Simulation summary

* β-Si3N4(0001) surface with 6.0 NH2 and 6.0 NH groups per nm², C atom (in C4FeO4; bonded to O and Fe; one of 4 alike) of the adsorbed product of the step Fe(CO)5 → Fe(CO)4* + CO, coverage 0.67 per nm²: r2SCAN ΔSCF on r2SCAN+rVV10 geometries (remark: not checked against measurements; the product may have lower forms) initial-state part of the C 1s shift (relative to C bonded to O and Fe in gaseous Fe(CO)5, a mean over 5 such atoms) -2.00 eV
* SiO2/4H-SiC(11-20), C atom (bonded to 1 C at 1.58 Å and 3 Si at 1.89 to 1.96 Å; 1.7 Å from the defect's centre; 3.7 Å into the 4H-SiC from the interface) at a Si vacancy (charge -1; spin moment 1 μB; 2.2 Å into the 4H-SiC from the interface) in a stack: PBEsol ΔSCF on HSE06 geometries (remark: atoms' shifts narrowly missed their lab check; one small model of the interface; includes a wider rearrangement of the stack; atoms move off their sites) contribution of initial-state effects to the carbon 1s XPS shift compared with the same atom without the defect 0.60 eV, final-state contribution to the C 1s core-level shift relative to the same atom without the defect -0.31 eV